Calculated properties

| crystal | space group | case | functional | result |
|---|---|---|---|---|
| rock-salt TiC | - | +1.5% uniaxial strain along [110], other dimensions held | GFN1-xTB (tight binding) | lowest zone-centre optic mode frequency (negative when imaginary) 353.0 cm-1 |
| Li2NaInI4 | P2/m | - | DFT (PBEsol) | formation energy -1.16 eV/atom |